Calculated properties

LDA predicts that Ni$_{2}$IrLa in R3m, rhombohedral has a mean density of states in a window of roughly ±0.2 eV centred on E$_{F}$ of 0.729 states/eV per atom and a ⟨v$_{F}$⟩ of 2.958 10⁵ m/s.
HSE06 gives the (10-10) surface of Hf3RhCo2Al3 in P-62m (11.9 Å film) a mean density of states in a window of roughly ±0.2 eV centred on E$_{F}$ of 0.523 states/eV per atom.
HSE06 gives the (110) surface of Nb4W5Mo in P4/mmm (9.0 Å film) (remark: doubtful) a mean density of states in a window of roughly ±0.2 eV centred on E$_{F}$ of 0.550 states/eV per atom.
PBEsol gives Sc$_{2}$C (discandium carbide) in R$\bar{3}$m, rhombohedral a mean density of states in a window of roughly ±0.2 eV centred on E$_{F}$ of 0.842 states/eV per atom and a ⟨v$_{F}$⟩ of 1.857 10⁵ m/s.
HISS predicts that BiNiSe(001) surface in P2$_{1}$3, cubic (thickness t = 9.2 Å) has a mean density of states in a window of roughly ±0.2 eV centred on E$_{F}$ of 0.316 states/eV per atom.
BEEF-vdW predicts that a (100) film of Ti5Sn (about 8 Å thick) has a mean density of states in a window of roughly ±0.2 eV centred on E$_{F}$ of 1.397 states/eV per atom.
r²SCAN gives AuNiPdTi(100) surface in I$\bar{4}$m2, tetragonal (thickness t = 7.7 Å) a mean density of states in a window of roughly ±0.2 eV centred on E$_{F}$ of 0.874 states/eV per atom.
LDA predicts that a (100) slab of Bi$_{3}$La (t$_{film}$ ≈ 9 Å, surface ∥ parent {110}_tet, Pb replacing the outermost Bi) (remark: doubtful) has a mean density of states in a window of roughly ±0.2 eV centred on E$_{F}$ of 0.639 states/eV per atom.